Simulation summary

Y2Ir4CoSi3 (P-4m2) was studied in DFT-r2SCAN, where its unit-cell edge length a equals 4.089 angstrom and its c-axis lattice parameter equals 9.889 angstrom.

Within DFT-r2SCAN, Sb substituting for Bi in Nb5Bi (C2/m) (1 in 4) is found to have a unit-cell edge length a of 4.627 angstrom, a lattice parameter b of 13.84 angstrom, a c-axis lattice parameter of 3.540 angstrom, an average distance from the dopant site to its 14 nearest neighbors of 3.102 angstrom and an atomic volume change ΔΩ/Ω0 of -0.687 %.

Within DFT-PBEsol, Zn on the Ga site (ZnGa) (site 2 of 3) in La-Ni-Ga compound La₂NiGa₈ (Cmmm) (1 of 24 replaced) is found to have a unit-cell edge length a of 6.105 angstrom, a lattice parameter b of 6.110 angstrom, a c-axis lattice parameter of 11.37 angstrom, an average distance from the dopant site to its 12 nearest neighbors of 3.088 angstrom and an atomic volume change ΔΩ/Ω0 of -0.019 %.

Zn on the Cd site (ZnCd) (site 2 of 2) in silver cadmium indium sulfide (AgCd₂InS₄) (Cm) (1 of 8 replaced) was studied in DFT-r2SCAN, where its unit-cell edge length a equals 15.12 angstrom, its lattice parameter b equals 4.104 angstrom, its c-axis lattice parameter equals 7.154 angstrom, its average distance from the dopant site to its 4 nearest neighbors equals 2.373 angstrom and its atomic volume change ΔΩ/Ω0 equals -1.679 %.

Cl on the S site (ClS) (site 2 of 5) in Pb₄Cd₃S₅Te₂ (Cm) (Cl doping level: 20%) was studied in DFT-r2SCAN, where its unit-cell edge length a equals 18.75 angstrom, its lattice parameter b equals 4.085 angstrom, its c-axis lattice parameter equals 10.75 angstrom, its average distance from the dopant site to its 6 nearest neighbors equals 3.242 angstrom and its atomic volume change ΔΩ/Ω0 equals 3.275 %.

the Ag-Cu compound AgCu₁₉ (P1̄) was studied in DFT-r2SCAN, where its unit-cell edge length a equals 4.411 angstrom, its lattice parameter b equals 5.712 angstrom and its c-axis lattice parameter equals 9.885 angstrom.

Measurements on KNbO3 (P4mm) find a = 3.997, c = 4.064 Å (tetragonal, phase above 224 C). tetragonal potassium niobate was studied in DFT-r2SCAN, where its unit-cell edge length a equals 3.977 angstrom and its c-axis lattice parameter equals 4.102 angstrom.

Ga on the Ge site (GaGe) (site 4 of 9) in SnGe₉Si₂ (Cm) (1 of 27 replaced) was studied in DFT-r2SCAN, where its unit-cell edge length a equals 13.38 angstrom, its lattice parameter b equals 4.014 angstrom, its c-axis lattice parameter equals 11.49 angstrom, its average distance from the dopant site to its 4 nearest neighbors equals 2.424 angstrom and its atomic volume change ΔΩ/Ω0 equals 0.019 %.

Within DFT-r2SCAN, Zn on the Mg site (ZnMg) (10-fold site) in Ba-Mg-Al compound BaMg₉Al₃ (C2/m) (1 of 36 replaced) is found to have a unit-cell edge length a of 5.786 angstrom, a lattice parameter b of 14.35 angstrom, a c-axis lattice parameter of 7.722 angstrom, an average distance from the dopant site to its 10 nearest neighbors of 2.957 angstrom and an atomic volume change ΔΩ/Ω0 of -1.097 %.

Ba2Hf3O8 (C2/m) was studied in DFT-r2SCAN, where its unit-cell edge length a equals 12.54 angstrom, its lattice parameter b equals 6.535 angstrom, its c-axis lattice parameter equals 5.502 angstrom, its D_calc equals 7.365 g/cc, its nearest-neighbor distance averaged over all atoms equals 2.140 angstrom and its ∠(a, c) of the conventional cell equals 110.3 degrees.

the V-Mo-Al compound V₆MoAl (Amm2) was studied in DFT-r2SCAN, where its unit-cell edge length a equals 4.212 angstrom, its lattice parameter b equals 6.076 angstrom and its c-axis lattice parameter equals 8.565 angstrom.

Within DFT-r2SCAN, Nb on the Sc site (NbSc) (12-fold site) in Sc-Zn-Al compound Sc₃Zn₉Al₂ (C2/m) (1 of 6 replaced) is found to have a unit-cell edge length a of 12.64 angstrom, a lattice parameter b of 9.217 angstrom, a c-axis lattice parameter of 4.062 angstrom, an average distance from the dopant site to its 12 nearest neighbors of 3.014 angstrom and an atomic volume change ΔΩ/Ω0 of -1.462 %.

N on the O site (NO) (site 3 of 6) in CsAuI₄O₁₂ (C2) (N doping level: 4.17%) was studied in DFT-HSE06, where its unit-cell edge length a equals 14.09 angstrom, its lattice parameter b equals 6.003 angstrom, its c-axis lattice parameter equals 8.424 angstrom, its average distance from the dopant site to its 2 nearest neighbors equals 1.988 angstrom and its atomic volume change ΔΩ/Ω0 equals 1.107 %.

Within DFT-r2SCAN, Zr substituting for Mn in MnB (Cmcm) (1 in 12) is found to have a unit-cell edge length a of 3.027 angstrom, a lattice parameter b of 7.834 angstrom, a c-axis lattice parameter of 2.968 angstrom, an average distance from the dopant site to its 7 nearest neighbors of 2.353 angstrom and an atomic volume change ΔΩ/Ω0 of 5.491 %.

Sc substituting for Hf in Hf4Co7Ge6 (Im-3m) (1 in 8) was studied in DFT-r2SCAN, where its unit-cell edge length a equals 7.778 angstrom, its average distance from the dopant site to its 12 nearest neighbors equals 2.779 angstrom and its atomic volume change ΔΩ/Ω0 equals -0.053 %.

Within DFT-r2SCAN, S on the F site (SF) (2-fold site) in yttrium cobalt fluoride (YCoF₅) (C2/c) (1 of 20 replaced) is found to have a unit-cell edge length a of 9.103 angstrom, a lattice parameter b of 6.659 angstrom, a c-axis lattice parameter of 7.459 angstrom, an average distance from the dopant site to its 2 nearest neighbors of 2.348 angstrom and an atomic volume change ΔΩ/Ω0 of 1.416 %.